First-principles data

PBE+D3(BJ) run on rhombohedral TiPS3 (R-3, No. 148) finished: average DOS within approximately ±0.2 eV of the Fermi level = 0.462 states/eV per atom, spin polarisation in the vicinity of the Fermi level = 5.96 %, largest on-site spin moment = 0.501 μ_B
DFT-PBE run on orthorhombic NbVSe4 (Cmmm, No. 65), +2% biaxial strain in the (001) plane finished: average DOS within approximately ±0.2 eV of the Fermi level = 0.743 states/eV per atom, spin polarisation in the vicinity of the Fermi level = 16.56 %, largest on-site spin moment = 0.683 μ_B